Computed values

Compound  System  Method  Remark  Result
AlN(0001) with its top Al layer fully capped by OH and H<sub>2</sub>O in a 3:1 ratio  surface O atom (bonded to H and Al, and to Mo of the adsorbate; donating an H bond to O; 0.1 Å above the adsorbate-free surface's top heavy atom) beside intact adsorbed MoO2Cl2, coverage 1.00 per nm²  r2SCAN+rVV10  the slab has an unscreened polarization field; the surface is metastable, as it has a lower form  oxygen–hydrogen bond length 1.03 Å; oxygen–aluminum bond length 1.84 Å; d(O–Mo_ads) 2.16 Å; H-to-acceptor separation in the H bond donated to oxygen 1.55 Å
bare (111)-oriented palladium surface  O atom (bonded to H and C, and to Pd of the surface) of intact adsorbed MeOH, coverage 0.95 per nm²  r2SCAN+rVV10  -  oxygen–hydrogen bond length 0.97 Å; oxygen–carbon bond length 1.44 Å; adsorbate–surface O–Pd bond length 2.28 Å; height above the topmost non-hydrogen atom of the adsorbate-free surface 2.3 Å
Si(100)-(2×1) with one OH and one H coadsorbed on each dimer in a non-alternating arrangement along the row  O atom (in a molecule with no bond to the surface; bonded to H and C; donating an H bond to O) of intact adsorbed EtCOOH, coverage 0.85 per nm²  r2SCAN+rVV10  the surface is metastable, as it has a lower form; at best metastable, as a reacted form is lower  oxygen–hydrogen bond length 1.00 Å; oxygen–carbon bond length 1.32 Å; H-to-acceptor separation in the H bond donated to oxygen 1.65 Å; height above the topmost non-hydrogen atom of the adsorbate-free surface 1.6 Å
OH-terminated α-cristobalite SiO<sub>2</sub>(101) bearing 4.9 single Si–OH groups per square nanometer  O atom (in C4H12NOSi; bonded to H and Si; accepting an H bond from O, donating an H bond to O) of the adsorbed product of the step O-SiH2(NHtBu)* + OH → O-SiH(NHtBu)(OH)* + H (earlier: SiH2(NHtBu)2 binds at O-H and loses NHtBu as tBuNH2), coverage 0.61 per nm²  r2SCAN+rVV10  the product may have lower forms  oxygen–hydrogen bond length 0.98 Å; oxygen–silicon bond length 1.64 Å; H-to-acceptor distance in the hydrogen bond received from oxygen 1.99 Å; H-to-acceptor separation in the H bond donated to oxygen 1.82 Å; height above the topmost non-hydrogen atom of the adsorbate-free surface 1.3 Å
β-phase Ga<sub>2</sub>O<sub>3</sub> (010) facet with a hydroxyl layer of 5.8 terminally bound and 5.8 bridge-bonded OH per nm²  surface O atom (bonded to H and Ga, and to Ti of the adsorbate; accepting an H bond from O, donating an H bond to O; 0.6 Å below the adsorbate-free surface's top heavy atom) beside the adsorbed product of the step O-H* + Ti(NMe2)4 → O-Ti(NMe2)3* + HNMe2, coverage 0.73 per nm²  r2SCAN+rVV10  the product may have lower forms  oxygen–hydrogen bond length 0.96 Å; oxygen–gallium bond length 2.07 Å; d(O–Ti_ads) 2.14 Å; H-to-acceptor distance in the hydrogen bond received from oxygen 1.51 Å; H-to-acceptor separation in the H bond donated to oxygen 2.25 Å
hydroxylated monoclinic ZrO2(-111), with 4.5 bridging OH per nm²  O atom (in C6H17HfN2O; bonded to H and Hf, and to Zr of the surface) of the adsorbed product of the step O-Hf(NEtMe)3* + H2O → O-Hf(NEtMe)2(OH)* + HNEtMe (earlier: Hf(NEtMe)4 binds at O-H and loses NEtMe as HNEtMe), coverage 0.75 per nm²  r2SCAN+rVV10  the product may have lower forms  oxygen–hydrogen bond length 0.96 Å; oxygen–hafnium bond length 2.10 Å; adsorbate–surface O–Zr bond length 2.21 Å; height above the topmost non-hydrogen atom of the adsorbate-free surface 0.9 Å
amorphous HfO<sub>2</sub> with a surface OH density of 6.7 nm⁻²  surface O atom (bonded to H and Hf, and to Ti of the adsorbate; level with the adsorbate-free surface's top heavy atom; one of 2 alike) beside intact adsorbed TiI4, coverage 0.84 per nm²  r2SCAN+rVV10  one small patch, and a learned potential made the glass  oxygen–hydrogen bond length 0.97 Å; oxygen–hafnium bond length 2.17 Å; d(O–Ti_ads) 2.03 Å
hydroxyl-terminated wurtzite ZnO(0001) with bridging OH at a surface density of 5.6 nm⁻²  surface O atom (bonded to H and 2 Zn; accepting an H bond from O; 0.1 Å above the adsorbate-free surface's top heavy atom) beside intact adsorbed SiH2I2, coverage 0.92 per nm²  r2SCAN+rVV10  the slab has an unscreened polarization field; at best metastable, as a reacted form is lower; a bond of the surface opens  oxygen–hydrogen bond length 0.96 Å; shortest O–Zn bond length 2.10 Å; largest bond length d(O–Zn) 2.12 Å; H-to-acceptor distance in the hydrogen bond received from oxygen 1.58 Å
β-Si3N4(0001) with 6.0 Si-H and 6.0 NH per nm²  O atom (in HO2; bonded to H and O; donating an H bond to N) of reacted O2 (turned into HO2 (with H from the slab, on Si)), coverage 0.67 per nm²  r2SCAN+rVV10  other products may be lower  oxygen–hydrogen bond length 0.98 Å; bond length d(O-O) 1.46 Å; H-to-acceptor separation in the H bond donated to nitrogen 1.92 Å; height above the topmost non-hydrogen atom of the adsorbate-free surface 1.8 Å